DFT results

According to DFT (PBEsol), AlW$_{4}$ (No. 87) (remark: without LO-TO splitting) has a top zone-centre optical mode of 315 cm^-1.
At the DFT (PBEsol) level, MgHg2ZnTe4 (R3m) (remark: without LO-TO splitting) shows a top zone-centre optical mode of 260 cm^-1.
According to r2SCAN meta-GGA, ZrPtNi4 (F-43m) (at 2.5 GPa) (remark: without LO-TO splitting) has a top zone-centre optical mode of 385 cm^-1.
At the DFT (PBEsol) level, Ni$_{2}$In$_{2}$Ge (No. 164) (remark: without LO-TO splitting) shows a top zone-centre optical mode of 205 cm^-1.
According to PET-OMAD-S (machine-learned potential), Y$_{2}$AlSi$_{2}$ (No. 71) (remark: without LO-TO splitting) has a top zone-centre optical mode of 387 cm^-1.
According to HSE06 hybrid DFT, Cs$_{2}$LiInF$_{6}$ (No. 164) (+0.75% shear strain between [11-20] and [0001]) (remark: without LO-TO splitting) has a top zone-centre optical mode of 500 cm^-1.
According to DFT (PBEsol), L21 HfPd$_{2}$Sn (+1.6% biaxial strain in the (001) plane, other dimensions held) (remark: without LO-TO splitting) has a top zone-centre optical mode of 138 cm^-1.
At the r²SCAN+D3(BJ) level, titanium(IV) oxide (No. 160) (on the lattice of MoO2) (remark: without LO-TO splitting) shows a top zone-centre optical mode of 761 cm^-1. In the lab, unstrained TiO2 (rutile, P42/mnm) shows a highest zone-centre phonon of 24.78 THz (B2g mode, Raman scattering).
According to SevenNet-0 (machine-learned potential), YSc$_{3}$Cu$_{4}$ (No. 123) (remark: without LO-TO splitting) has a top zone-centre optical mode of 205 cm^-1.
At the HSEsol level, MnPt2Ga (Fm-3m) (remark: without LO-TO splitting) shows a top zone-centre optical mode of 231 cm^-1.
According to PET-OMAD-S+D3(BJ) (machine-learned potential), Sn$_{3}$S$_{5}$Se (No. 157) (+1.5% biaxial strain in the (0001) plane, other dimensions held) (remark: without LO-TO splitting) has a top zone-centre optical mode of 315 cm^-1.
According to DFT (PBEsol), SrO$_{3}$ (No. 41) (+1.5% shear strain between [100] and [010]) (remark: without LO-TO splitting) has a top zone-centre optical mode of 916 cm^-1.